## hexagonal SrO (P6_3/mmc, no. 194), P63/mmc before relaxation
TPSS results
theoretical bandgap: 2.85 eV
observed: SrO (Fm-3m): band gap = 5.8 eV

## WMoP3Bi (Cm)
TPSS results
near-Fermi-level density of states (DOS, window half-width ≈ 0.2 eV): 0.193 states/eV per atom

## monoclinic Nb2TiWO8 (Pm, no. 6)
WC results
near-Fermi-level density of states (DOS, window half-width ≈ 0.4 eV): 0.470 states/eV per atom

## orthorhombic VTiP2 (Imm2, no. 44), +2.4% isotropic strain within the (010) plane
PBE results
near-Fermi-level density of states (DOS, window half-width ≈ 0.2 eV): 0.863 states/eV per atom
average v_F: 1.846 10⁵ m/s
spin polarization near the Fermi level: -20.87 %
highest spin magnetic moment among all atomic sites: 0.233 Bohr magnetons
energy difference ΔE with respect to the unstrained lattice: 10.05 meV atom⁻¹
mean in-plane normal stress in the tension-positive convention: 5.001 GPa

## trigonal Si3CSn2 (P3m1, no. 156), +4.5% biaxial (0001) strain at constant perpendicular cell length
LDA results
near-Fermi-level density of states (DOS, window half-width ≈ 0.2 eV): 0.081 states/eV per atom
energy difference ΔE with respect to the unstrained lattice: 45.63 meV atom⁻¹
mean in-plane normal stress in the tension-positive convention: 7.511 GPa

## CrSnTe3, sheet
LDA results
highest spin magnetic moment among all atomic sites: 3.436 Bohr magnetons

## V2S3Se, 2D sheet, at the lattice parameters of Sn2S3Se
PBEsol results
near-Fermi-level density of states (DOS, window half-width ≈ 0.2 eV): 0.640 states/eV per atom
spin polarization near the Fermi level: 99.55 %
highest spin magnetic moment among all atomic sites: 1.295 Bohr magnetons

## Au3Sn2Cu2Al2 (P3m1)
SevenNet-0 (machine-learned potential) results
E_f: -0.15 eV atom⁻¹